Task: estimate the DFT-HSE06 result for silicon substituting for indium together with added hydrogen near the amorphous HfO2/amorphous In2O3 interface (d_int = 3.1 Å (in a-In2O3, from interface #1)) (remark: one site in one model; includes a wider rearrangement of the stack; its depth differs with its charge; not checked against measurements).
Answer: E_bind of H (isolated-atom reference, positive = stable against loss of the atom), EF at the amorphous In2O3 VBM 5.61 eV and Eb(H) at EF = midgap of a-In2O3 (vs. free H atom, Eb > 0 means bound) 4.59 eV

Task: estimate the DFT-r2SCAN result for carbon substituting for oxygen together with added hydrogen near the amorphous SiO2/amorphous InGaZnO4 interface (d_int = 2.5 Å (in a-InGaZnO4, from interface #2)) (remark: one site in one model; includes a wider rearrangement of the stack; an unsure charge correction; its depth differs with its charge; not checked against measurements).
Answer: H binding energy at fixed charge state q = +3 (free-atom reference, positive = bound) 3.58 eV

Q: What does DFT-r2SCAN give for the H-decorated V_N near the interface between Si3N4 and the polar GaN surfaces (GaN(0001)/a-Si3N4, Ga face, interface 1, distance 1.2 Å into a-Si3N4) (remark: one site in one model; the passivant doesn't stay bonded at the defect; not checked against measurements)?
A: The H binding energy at fixed charge state q = +2 (free-atom reference, positive = bound) is 3.90 eV, the energy released on binding a free H atom when EF lies at the top of the GaN valence band is 3.39 eV and the E_bind(H) (isolated-atom reference, exothermic positive, EF at midgap of GaN) is 2.70 eV.

Q: What does DFT-r2SCAN give for H-decorated Pt_Si near the (001) Si–SiO2 interface (Si side of interface 1, d = 3.6 Å) (remark: one site in one model; not checked against measurements)?
A: The energy required to remove H as a free atom with EF at the bottom of the Si conduction band is 2.50 eV.

Q: What does HISS give for N on O's site with added H near the interface of amorphous Al2O3 on β-Ga2O3(-201) (at a depth of 1.1 Å inside the β-Ga2O3, measured from interface 1) (remark: one site in one model; the passivant doesn't stay bonded at the defect; its depth differs with its charge; not checked against measurements)?
A: The H binding energy at fixed charge state q = +1 (free-atom reference, positive = bound) is 3.86 eV.

Q: What does HISS give for V_O + H near the interface of a-Al2O3 on a-SiO2 (d_int = 1.2 Å (in a-Al2O3, from interface #2)) (remark: one site in one model; a lower structure may be missing; the passivant doesn't stay bonded at the defect; includes a wider rearrangement of the stack; not checked against measurements)?
A: The H binding energy at fixed charge state q = +2 (free-atom reference, positive = bound) is 1.39 eV.

Task: estimate the HISS result for a normal Si-Si bond with an extra H atom near the interface of SiO2 on the (001) face of Si0.75Ge0.25 strained to Si (at a depth of 1.6 Å in the Si0.75Ge0.25 from interface 1) (remark: one site in one model; not checked against measurements).
Answer: H binding energy at fixed charge state q = +1 (free-atom reference, positive = bound) 2.73 eV, energy released on binding a free H atom when EF lies at the top of the Si0.75Ge0.25 valence band 1.71 eV and E_bind(H) (isolated-atom reference, exothermic positive, EF at midgap of Si0.75Ge0.25) 1.12 eV

Task: estimate the HISS result for the H-decorated V_O near the interface of amorphous Al2O3 on ZnO(11-20) (d_int = 0.5 Å (in a-Al2O3, from interface #1)) (remark: one site in one model; a lower structure may be missing; not checked against measurements).
Answer: energy gain on capture of a neutral H atom from vacuum (Fermi level at the ZnO conduction-band minimum, positive if exothermic) 2.62 eV